Calculated properties

crystal & symmetry & case & theory & remark & result & experimental value \\
\hline
Fe$_{6}$ZnSi & P2/m, No. 10 & under uniaxial strain of -1.6% in the [100] direction & DFT-PBE & - & net spin moment 1.65 μB per atom & - \\
CsB$_{2}$C$_{6}$ & Amm2, No. 38 & under uniaxial strain of -0.8% in the [010] direction & DFT-PBE & - & tension-positive uniaxial stress -1.788 GPa & - \\
L10 MnPd & P4/mmm, No. 123 & strained +3% in shear between [100] and [001] & DFT-PBE & - & N(E) within ~0.4 eV of E$_{F}$ 0.464 states/eV per atom; maximum spin magnetic moment on a single atom 3.817 Bohr magnetons; strain-induced change in total energy 3.750 meV atom⁻¹; τ$_{shear}$ 2.720 GPa & unstrained MnPd (CuAuI type, P4/mmm): ordered moment 4.4 μB (for Mn, 298 K, neutron diffraction) \\
CrMn$_{2}$AlN & P4/mmm, No. 123 & - & DFT-PBE & doubtful & cell volume per atom 10.9 Å3/atom & - \\
Al$_{8}$P$_{3}$As$_{5}$ & Cm, No. 8 & Cm ordered phase, 33% dissimilar pairs & HSE06@PBE & - & theoretical energy gap 2.05 eV & - \\
CdMnSe$_{2}$ & C2/m, No. 12 & under biaxial strain of +1% in the (010) plane, other dimensions fixed & DFT-PBE & - & net spin moment 0.00 μB per atom & - \\
HfSiO$_{4}$ & C2, No. 5 & - & PBEsol+U & doubtful & hole effective mass (harmonic mean over directions) 2.093 m0 & - \\
SrCdPF & P4/nmm, No. 129 & keeping the BaCdPF lattice & DFT-PBE & without LO-TO splitting & top zone-centre optical mode 268 cm⁻¹ & - \\